First-principles data

crystal; system; method; remark; shift in Zr 3d core-electron binding energy (CEBE) on going from ZrF4 gas (vacuum-level zero) to the solid (Fermi-level zero) [eV]
orthorhombic Hf0.5Zr0.5O2 film between (001)-oriented tungsten electrodes, with 6.0 extra oxygen atoms per square nanometer; "Zr atom (bonded to 6 O at 2.03 to 2.24 Å; 3.5 Å from the defect's centre; 3.2 Å into the orthorhombic Hf0.5Zr0.5O2 from the electrode's outer plane that the polarization points towards) at N on O's site (in the electrode's outer plane that the polarization points towards) in a stack"; LAK ΔSCF on r²SCAN geometries; "atoms' shifts narrowly missed their lab check; one small model of the interface; the stack has a lower, rebuilt form; includes a wider rearrangement of the stack; atoms move off their sites; a final state screened by an electron from the metal, up to 1 eV under the poorly screened one; the oxide's binding energies are probably too high"; -9.21